monoclinic (P21/c) HfO2 with La on 3.12% of cation sites and F on 1.56% of anion sites, zero pressure, one Hf31LaO63F SQS; LDA (remark: not checked against measurements); energy relative to the polar orthorhombic Pca2_1 phase: -40.5 meV per formula unit
antipolar orthorhombic (Pbca) HfO2 with Y on 6.25% of the cation sites, compensating vacancies on 1.56% of the O sites and uncompensated vacancies on 3.12% of the O sites, stress-free, one quasi-random Hf30Y2O61 cell; GGA-PBEsol (remark: not checked against measurements; an electronic state is unsure); energy relative to the polar orthorhombic Pca2_1 phase: -3.8 meV per formula unit
orthorhombic antipolar HfO2 (space group No. 61, Pbca) containing tin on 3.12% of its cation sites, zero pressure, one Hf31SnO64 SQS; r2SCAN+rVV10 (remark: not checked against measurements); energy relative to the polar orthorhombic Pca2_1 phase: -19.1 meV per formula unit
antipolar orthorhombic (Pbca) ZrO2 doped with 12.5 cat.% Gd, charge-compensated by oxygen vacancies on 3.12% of the O sites, zero pressure, one Zr28Gd4O62 SQS; LDA (remark: not checked against measurements; a more distorted form of the stress-free polar phase is lower); energy relative to the polar orthorhombic Pca2_1 phase: -19.4 meV per formula unit
Ca-doped monoclinic ZrO2 (P21/c) with Ca on 3.12% of cation sites and charge-compensating vacancies on 1.56% of O sites, zero pressure, one Zr31CaO63 SQS; GGA-PBEsol (remark: not checked against measurements); energy relative to the polar orthorhombic Pca2_1 phase: -46.7 meV per formula unit
antipolar orthorhombic (Pbca) Hf0.5Zr0.5O2 with Sc on 6.25% of the cation sites and Ta on 6.25% of the cation sites, stress-free, one quasi-random Hf14Zr14Sc2Ta2O64 cell; r²SCAN (remark: not checked against measurements); energy relative to the polar orthorhombic Pca2_1 phase: -11.6 meV per formula unit
antipolar o-HfO2 (Pbca) doped with 3.12 cat.% Al and with F on 1.56% of the anion sites, zero pressure, one Hf31AlO63F SQS; GGA-PBEsol (remark: not checked against measurements); energy relative to the polar orthorhombic Pca2_1 phase: -8.1 meV per formula unit
tetragonal ZrO2 in P42/nmc with Ga at 3.12% and Sc at 3.12% of the cation sites and O vacancies at 1.56% of the O sites for charge neutrality, zero pressure, one Zr30GaScO63 SQS; LDA (remark: the same calculation in r2SCAN+rVV10 missed its lab check); energy relative to the polar orthorhombic Pca2_1 phase: -15.4 meV per formula unit
antipolar orthorhombic (Pbca) ZrO2 doped with 18.8 cat.% Yb, charge-compensated by oxygen vacancies on 4.69% of the O sites, zero pressure, one Zr26Yb6O61 SQS; LDA (remark: not checked against measurements; the polar phase is strongly distorted; a more distorted form of the stress-free antipolar phase is lower); energy relative to the polar orthorhombic Pca2_1 phase: 0.3 meV per formula unit
non-polar orthorhombic (Pbcn) HfO2 with uncompensated vacancies on 6.25% of the O sites, σ = 0, Hf32O60 supercell; r2SCAN+rVV10 (remark: not checked against measurements); energy relative to the polar orthorhombic Pca2_1 phase: 102.5 meV per formula unit
P21/c monoclinic HfO2 with 12.5% La and 6.25% Ti cation-site substitution and 3.12% compensating O-site vacancies, zero pressure, one Hf26La4Ti2O62 SQS; HSE06 on r2SCAN+rVV10 geometries (remark: not checked against measurements; the polar phase is strongly distorted); energy relative to the polar orthorhombic Pca2_1 phase: -21.7 meV per formula unit
Co-doped monoclinic Hf0.5Zr0.5O2 (P21/c) with Co on 6.25% of cation sites and charge-compensating vacancies on 3.12% of O sites, zero pressure, one Hf15Zr15Co2O62 SQS; HSE06 on r2SCAN+rVV10 geometries (remark: not checked against measurements); energy relative to the polar orthorhombic Pca2_1 phase: -68.5 meV per formula unit
tetragonal (P42/nmc) Hf0.5Zr0.5O2 with Dy on 12.5% of the cation sites and compensating vacancies on 3.12% of the O sites, stress-free, one quasi-random Hf14Zr14Dy4O62 cell; GGA-PBEsol (remark: the same calculation in r2SCAN+rVV10 missed its lab check; the tetragonal cell is distorted, and is tetragonal only on average; nearer to cubic than to tetragonal); energy relative to the polar orthorhombic Pca2_1 phase: -23.0 meV per formula unit
P21/c monoclinic ZrO2 with 6.25% La and 6.25% Y cation-site substitution and 3.12% compensating O-site vacancies, zero pressure, one Zr28La2Y2O62 SQS; GGA-PBEsol (remark: not checked against measurements; the polar phase is strongly distorted); energy relative to the polar orthorhombic Pca2_1 phase: -17.3 meV per formula unit
tetragonal HfO2 in P42/nmc with La at 12.5% and Ge at 6.25% of the cation sites and O vacancies at 3.12% of the O sites for charge neutrality, zero pressure, one Hf26La4Ge2O62 SQS; HSE06 on r2SCAN+rVV10 geometries (remark: the same calculation in r2SCAN+rVV10 missed its lab check; the polar phase is strongly distorted; the tetragonal cell is distorted, and is tetragonal only on average); energy relative to the polar orthorhombic Pca2_1 phase: -44.2 meV per formula unit
indium and niobium co-doped tetragonal-phase HfO2 (P42/nmc), at 12.5% and 12.5% of cation sites, respectively, zero pressure, one Hf24In4Nb4O64 SQS; r²SCAN (remark: the same calculation in r2SCAN+rVV10 missed its lab check; the tetragonal cell is distorted, and is tetragonal only on average); energy relative to the polar orthorhombic Pca2_1 phase: 45.9 meV per formula unit
antipolar orthorhombic (Pbca) HfO2 with Zr on 25% of the cation sites, with the dopants filling adjacent cation planes in turn, normal to the polar phase's c axis, σ = 0, Hf24Zr8O64 supercell; r²SCAN (remark: not checked against measurements); energy relative to the polar orthorhombic Pca2_1 phase: -14.5 meV per formula unit
monoclinic (P21/c) Hf0.5Zr0.5O2 with Mg on 9.38% of the cation sites and compensating vacancies on 4.69% of the O sites, stress-free, one quasi-random Zr15Hf14Mg3O61 cell; HSE06 on r2SCAN+rVV10 geometries (remark: not checked against measurements); energy relative to the polar orthorhombic Pca2_1 phase: -61.0 meV per formula unit
(Gd, Nb):ZrO2, antipolar orthorhombic Pbca, Gd/(all cations) = 12.5%, Nb/(all cations) = 12.5%, zero pressure, one Zr24Gd4Nb4O64 SQS; LDA (remark: not checked against measurements); energy relative to the polar orthorhombic Pca2_1 phase: -9.9 meV per formula unit
antipolar orthorhombic (Pbca) Hf0.5Zr0.5O2 with Ti on 6.25% of the cation sites, stress-free, one quasi-random Hf15Zr15Ti2O64 cell; LDA (remark: not checked against measurements); energy relative to the polar orthorhombic Pca2_1 phase: -14.1 meV per formula unit
orthorhombic antipolar ZrO2 (space group No. 61, Pbca) containing tellurium on 12.5% of its cation sites, zero pressure, one Zr28Te4O64 SQS; r²SCAN (remark: not checked against measurements); energy relative to the polar orthorhombic Pca2_1 phase: 15.0 meV per formula unit
(Al, V):ZrO2, antipolar orthorhombic Pbca, Al/(all cations) = 9.38%, V/(all cations) = 9.38%, zero pressure, one Zr26Al3V3O64 SQS; r2SCAN+rVV10 (remark: not checked against measurements; the polar phase is strongly distorted); energy relative to the polar orthorhombic Pca2_1 phase: 43.5 meV per formula unit
antipolar orthorhombic (Pbca) ZrO2 with Y on 6.25% of the cation sites and compensating vacancies on 1.56% of the O sites, with the dopants filling adjacent cation planes in turn, normal to the polar phase's c axis, σ = 0, Zr30Y2O63 supercell; r²SCAN (remark: not checked against measurements); energy relative to the polar orthorhombic Pca2_1 phase: -8.0 meV per formula unit
tetragonal (P42/nmc) ZrO2 with Al on 6.25% of the cation sites and compensating vacancies on 1.56% of the O sites, stress-free, one quasi-random Zr30Al2O63 cell; GGA-PBEsol (remark: the same calculation in r2SCAN+rVV10 missed its lab check); energy relative to the polar orthorhombic Pca2_1 phase: 0.0 meV per formula unit
antipolar o-Hf0.5Zr0.5O2 (Pbca) containing 12.5% Gd and 6.25% Ti on a cation basis plus compensating V_O on 3.12% of the O sublattice, zero pressure, one Hf13Zr13Gd4Ti2O62 SQS; r2SCAN+rVV10 (remark: not checked against measurements; the polar phase is strongly distorted); energy relative to the polar orthorhombic Pca2_1 phase: -3.5 meV per formula unit
antipolar orthorhombic (Pbca) ZrO2 doped with 6.25 cat.% In, charge-compensated by oxygen vacancies on 1.56% of the O sites, zero pressure, one Zr30In2O63 SQS; HSE06 on r2SCAN+rVV10 geometries (remark: not checked against measurements); energy relative to the polar orthorhombic Pca2_1 phase: -4.3 meV per formula unit
tantalum- and nitrogen-doped HfO2 in the nonpolar Pbcn o-phase (12.5% of cation sites and 6.25% of anion sites, respectively), zero pressure, one Hf28Ta4O60N4 SQS; GGA-PBEsol (remark: not checked against measurements); energy relative to the polar orthorhombic Pca2_1 phase: 56.0 meV per formula unit
(Y, Ta):Hf0.5Zr0.5O2, antipolar orthorhombic Pbca, Y/(all cations) = 12.5%, Ta/(all cations) = 12.5%, zero pressure, one Hf12Zr12Y4Ta4O64 SQS; r2SCAN+rVV10 (remark: not checked against measurements); energy relative to the polar orthorhombic Pca2_1 phase: -14.7 meV per formula unit
t-phase (P42/nmc) Hf0.5Zr0.5O2 with V dopants on 12.5% and compensating vacancies on 3.12% of the cation sublattice, zero pressure, one Zr14Hf13V4O64 SQS; r2SCAN+rVV10 (remark: this method missed its lab check; the tetragonal cell is distorted, and is tetragonal only on average); energy relative to the polar orthorhombic Pca2_1 phase: -25.9 meV per formula unit
Y/Ta co-doped orthorhombic Pbcn HfO2 with 12.5% Y and 12.5% Ta on the cation sites, zero pressure, one Hf24Y4Ta4O64 SQS; HSE06 on r2SCAN+rVV10 geometries (remark: not checked against measurements); energy relative to the polar orthorhombic Pca2_1 phase: -21.1 meV per formula unit
monoclinic (P21/c) ZrO2 with La on 12.5% of the cation sites and F on 6.25% of the anion sites, stress-free, one quasi-random Zr28La4O60F4 cell; LDA (remark: not checked against measurements); energy relative to the polar orthorhombic Pca2_1 phase: -15.4 meV per formula unit
antipolar orthorhombic (Pbca) ZrO2 doped with 6.25 cat.% Be, charge-compensated by oxygen vacancies on 3.12% of the O sites, zero pressure, one Zr30Be2O62 SQS; r2SCAN+rVV10 (remark: not checked against measurements); energy relative to the polar orthorhombic Pca2_1 phase: -1.9 meV per formula unit